First-principles data

According to r2SCAN+rVV10, a short-circuited Rh(001)/PbZr0.5Ti0.5O3(001)/Rh(001) capacitor with a tetragonal P4mm film (16 cation planes thick, ending in (Zr,Ti)O2 below and PbO above, ordered alloy, fcc Rh strained to fit the film, single domain, polarized toward the top interface) (remark: not checked against measurements) has an average out-of-plane polar displacement of cations relative to anions in the bulk of 0.42 Å.
According to DD-PBE0 on HSE06 geometries, S on O's site next to Sc on Hf's site in monoclinic HfO2 in P21/c (charge 0, spin 1/2, on the O site with 3 Hf at a mean 2.08 Å, about C1 symmetry, nucleus: S with 2 O at 2.35 to 2.62 Å, 1 Sc at 2.41 Å and 3 Hf at 2.44 to 2.85 Å, part of the defect and with the most spin) (remark: this charge is never the stable one; the isotropic part lacks core polarization) has a ³³S hfcc a_iso of 31.8 MHz and an anisotropic ³³S hyperfine parameter b (A∥ = a + 2b) of 57.6 MHz.
At the RPBE level, H diffusion along the Σ5 (210)[001] symmetric tilt grain boundary in fcc Cu (remark: the same calculation in r2SCAN missed its lab check) shows a solute segregation energy from the preferred site in bulk copper (negative for binding) of -0.22 eV.
At the DFT-HSE06 level, Sb on B's site in cubic BAs in F-43m (in its lowest form at each charge) (remark: not checked against measurements) shows a defect relaxation volume in charge state +2 at E_F = E_VBM of 25.2 Å3, a V_rel (q = +2, E_F = CBM) of 23.1 Å3, a dE_f/dε_∥ ((001) biaxial strain, tension positive, charge state +2, E_F = E_VBM) of -349 meV/% and a strain derivative of the defect formation energy under uniaxial tension along [110], charge state +2, Fermi level at the VBM of -171 meV/%.
At the r2SCAN-D4//ωB97X-D3(BJ) level, the pre-reactive complex for gas-phase ligand exchange between IrCl(CO)3 and Al(C2H5)3 to form Ir(C2H5)(CO)3 and Al(C2H5)2Cl (multiplicity: singlet) (remark: not checked against measurements) shows an enthalpy relative to the separated reactants at 298 K of -56.4 kJ mol⁻¹.
At the rev-vdW-DF2 level, the band of the umbrella of CH3 bonded to C (one mode per cell) at the reacting site after the step O-MoCl4* + BEt3 → O-MoEtCl3* + BEt2Cl (earlier: MoCl5 binds at O-H and loses Cl as HCl) on low-cristobalite SiO2(101) (single-silanol coverage: 4.9 nm⁻²) (A_cell = 1.6 nm²) (remark: such values missed their lab check in r2SCAN+rVV10; the product may have lower forms) shows a harmonic vibrational wavenumber ν̃ of 1336 cm⁻¹.
According to DFT-PBEsol, Mg diffusion along the Cu(111)/N-terminated WC-type TaN(0001) coincidence interface (4:3 coincidence cell, rotation angle 30°, TaN strained by -0.6% and -0.6%) (remark: the same calculation in r2SCAN missed its lab check; an idealized interface) has a Mg–V pair migration energy along [-101] (Cu sites) of 0.74 eV and a Mg–V pair migration energy along [1-21] (Cu sites) of 0.74 eV.
At the RPBE level, a single Al adatom at a close-packed step of Ta(110) shows an E_step − E_terrace (adatom at the lower step edge) of -0.783 eV.
At the HSE06 on r2SCAN geometries level, substitutional W on the Si site at the Si-core vacancy-type Frank partial in silicon carbide in P63mc (4H polytype, b = 1/4[0001], u = ⟨11-20⟩, stacking-fault plane (0001), lowest-energy core model found, linear defect density 1 per 12.3 Å) (remark: the same calculation in r2SCAN missed its lab check in Si) shows a defect–dislocation binding energy at midgap E_F, q = 0 at the core and q = +1 in the bulk, positive for attraction of 1.70 eV, a binding energy to the dislocation in charge state +2 (positive = attractive) of 1.25 eV, a binding energy to the dislocation in charge state +1 (positive = attractive) of 1.49 eV and a binding energy to the dislocation in charge state 0 (positive = attractive) of 1.82 eV.
At the DFT-r2SCAN level, an O atom (neighbours Zn at 1.95 Å (which has 4 O), Zn at 2.04 Å (3 O), Zn at 2.05 Å (4 O), In at 2.14 Å (5 O); 2.53 Å from the defect) at an O vacancy holding one H (charge +1; as H on metal; the missing O was bonded to 1 In and 3 Zn; nearest metals Zn at 1.8 Å, Zn at 1.8 Å, Zn at 2.0 Å, In at 2.4 Å and Ga at 3.6 Å) in amorphous oxide with a metal composition of In:Ga:Zn = 1:1:4 (remark: such values missed their lab check; a learned potential made the glass) shows an oxygen-17 quadrupolar coupling C_Q of -2.30 MHz and an electric-field-gradient (EFG) asymmetry η of 0.70.
At the DD-PBE0 on HSE06 geometries level, an O vacancy defect in IGZO in P2/m (Ga and Zn ordered in rows, charge +1, spin 1/2, on the O site with 3 In and 1 Zn at a mean 2.12 Å, about Cs symmetry, nucleus: Zn with 4 O at 1.92 to 2.15 Å, 3.78 Å from the atom with the most spin) (remark: this charge is never the stable one) shows a zinc-67 nuclear quadrupole coupling constant (NQCC) of 32.2 MHz and an integrated spin magnetization in the atom's Voronoi volume of 0.093 electrons.
According to DFT-r2SCAN, H interstitial in 1:1:1 (In:Ga:Mg) amorphous In-Ga-Mg oxide (average over sites) (remark: a learned potential made the glass; not checked against measurements; the RPA puts such levels lower in energy) has a level depth E_C − ε(+1/-1) with charge -1 limited to the hydride form of -0.69 eV.
According to G0W0@ωB97X-D3(BJ)//ωB97X-D3(BJ), gaseous InH(OH) (name: hydrido(hydroxo)indium) (remark: not checked against measurements) has an ionisation energy of occupied level 1, counted from the highest, degenerate levels grouped of 8.1 eV, an ionisation energy of occupied level 2, counted from the highest, degenerate levels grouped of 10.8 eV, an ionisation energy of occupied level 3, counted from the highest, degenerate levels grouped of 10.9 eV, an ionisation energy of occupied level 4, counted from the highest, degenerate levels grouped of 11.6 eV, an ionisation energy of occupied level 5, counted from the highest, degenerate levels grouped of 12.5 eV and an ionisation energy of occupied level 6, counted from the highest, degenerate levels grouped of 13.3 eV.
At the LAK on r2SCAN geometries level, an H atom (neighbours Ga at 1.70 Å (which has 4 O), Zn at 1.77 Å (3 O); nearest O at 2.57 and 2.57 Å) at interstitial H (charge -1; as H on metal; nearest metals Ga at 1.7 Å, Zn at 1.8 Å, Ga at 2.7 Å, Ga at 3.1 Å and In at 3.2 Å) in amorphous In-Ga-Zn oxide (In:Ga:Zn = 2:3:1) (remark: such values missed their lab check, which had only other elements; a learned potential made the glass; usually not the lowest form at this charge) shows a ²H quadrupole coupling constant C_Q of 0.067 MHz and an electric-field-gradient (EFG) asymmetry η of 0.14.
At the RPBE on rescaled rev-vdW-DF2 geometries level, outward diffusion of Cl at the Si/Ti-terminated C54-TiSi2(131) surface (axes a < b < c, 1.4 Cl atoms/nm², from its most stable site 2.15 to 4.3 Å deep to that on the surface) (remark: not checked against measurements; a host atom moved far off its site; metastable, as a structure with a displaced host atom lies over 1 eV lower; the saddle leads to a state with a displaced host atom; not the effective barrier, as the route passes a lower minimum that would trap the atom) shows an E_TS − E_IS without zero-point energy of 0.07 eV.
According to r2SCAN+rVV10, the reaction Mg(CH3CN)* + 2 F* → Mg vacancy + MgF2(CH3CN)(g) at a top Mg atom (originally bonded to 5 F) on MgF2(110) surface (A = 1.58 nm² per surface cell) (remark: not checked against measurements) has a desorption energy of the etching product of 6.38 eV.
At the DD-RSH-CAM level, Er on the B site in zinc-blende boron phosphide in F-43m (remark: not converged with the cell's size) shows an E_ZPL (electron capture, initial charge +1) of 1.65 eV, a relaxation energy for electron capture in charge state +1 of 0.15 eV, an average phonon energy ⟨ħω⟩ for electron trapping at a defect of charge +1 of 51 meV, a Huang–Rhys factor S (lower bound, electron capture, q = +1) of 2.9, a classical NMP barrier (e⁻ capture, initial charge state +1) of 3.73 eV and a PL peak position for radiative electron capture by the +1 charge state of 1.50 eV.
At the DFT-r2SCAN level, an O atom (bonded to 3 In and 1 Zn; 2.26 Å from the defect) at interstitial H (charge +1; as a hydroxyl; nearest metals In at 2.5 Å, In at 2.5 Å, In at 2.6 Å, In at 2.7 Å and In at 3.5 Å) in amorphous InZnO_x (In/Zn = 1/2) (remark: not checked against measurements; a learned potential made the glass; includes a lasting rearrangement of the glass; without the cell's charged background, about 0.2 eV higher per unit of positive charge; with the core hole its sign may differ) shows a ΔE_B(O 1s, initial state) with respect to the pristine-film O average of 0.10 eV and an O 1s binding energy shift in the initial-state approximation, relative to the same atom without the defect of 0.11 eV.
At the DFT-HSE06 level, a Si atom (bonded to 4 O at 1.59 to 1.68 Å; 2.5 Å from the defect's centre; 3.0 Å into the amorphous SiO2 from the interface at the C face (000-1) of 4H-SiC) at an O vacancy (charge +2; 5.4 Å into the amorphous SiO2 from the interface at the C face (000-1) of 4H-SiC) in a stack of 4H-SiC substrate with its polar faces covered by nitrided SiO2 (remark: one small model of the interface; not converged with the cell's size) shows a Si IAO charge (ground state) of 1.81 e.
At the B3LYP-D4/C-PCM level, the first intermediate in the aqueous cleavage of the Mo-O bond of MoO2(OH)-OMoO2OH (a cluster model of MoO3) by H3PO4 (4 further explicit waters, etchant at 1 mol/L, a path on which the metal first binds the new group; at this point: with the bond whole and a new group other than water on the metal) shows a length of the Mo–O bond to the leaving group of 1.943 Å.
At the HSE06 on r2SCAN geometries level, an O atom (bonded to 4 In at 2.06 to 2.59 Å) in amorphous form of In2O3 (melt-quench model no. 5, without defects) (remark: such values missed their lab check; a learned potential made the glass) shows an oxygen-17 quadrupolar coupling C_Q of -2.57 MHz.
According to LAK ΔSCF on r2SCAN geometries, the O atom (of those within 4 Å) whose 1s level changes most at an O vacancy (charge +2) in amorphous In-Zn oxide (In:Zn = 1:1) (remark: not checked against measurements; a learned potential made the glass; without the cell's charged background, about 0.2 eV higher per unit of positive charge; some sites aren't minima in HSE06; some sites include a lasting rearrangement of the glass) has an O 1s core-level binding energy shift relative to the O average in the defect-free film, averaged over the 6 sites bonded to 1 In and 3 Zn of 0.61 eV.
At the DFT-r2SCAN level, a Zn atom (bonded to 4 O at 1.94 to 2.11 Å) in amorphous Ga-Zn oxide (Ga:Zn = 1:5) (defect-free, quenched sample 6) (remark: such values missed their lab check; a learned potential made the glass) shows a ⁶⁷Zn NMR quadrupolar coupling parameter C_Q of -18.7 MHz and an electric-field-gradient (EFG) asymmetry η of 0.76.
According to HSE06 on r2SCAN geometries, a Ga atom (bonded to 4 O; 3.46 Å from the defect) at an O vacancy holding one H (charge -1; as H on metal; the missing O was bonded to 2 In and 2 Ga; nearest metals Ga at 1.8 Å, In at 2.3 Å, In at 2.6 Å, Ga at 3.4 Å and Ga at 3.5 Å) in amorphous InGaO_x (In/Ga = 3/1) (remark: such values missed their lab check; a learned potential made the glass; the structure isn't a minimum in HSE06; it may ionize in a larger cell; metals trap two of the electrons, and in HSE06 such forms are almost never as stable as charge +1; includes a lasting rearrangement of the glass) has a ⁷¹Ga quadrupole coupling C_Q (eQV_zz/h) of -12.9 MHz.